Simulation summary

boron nitride in Fmm2
functional: rVV10
ΔE_f: -1.3 eV atom⁻¹
expt.: BN (hexagonal, P63/mmc): formation enthalpy -59.97 kcal/mol (298 K, fluorine combustion calorimetry)

InB₄PAs₄ in I-4
functional: AFQMC
cohesive energy: 4.242 eV atom⁻¹

Rb₂LiInBr₂Cl₄ in P-1
functional: vdW-DF-C09
ΔE_f: -2.0 eV atom⁻¹

zinc beryllium selenide ZnBeSe₂ in I-42d
functional: DFT (r2SCAN)
softest optical mode frequency at q = 0 (negative if unstable): 90.42 cm-1
one-third of the trace of the high-frequency dielectric tensor: 5.997
n_∞ (orientational average): 2.449
n_e − n_o: -0.032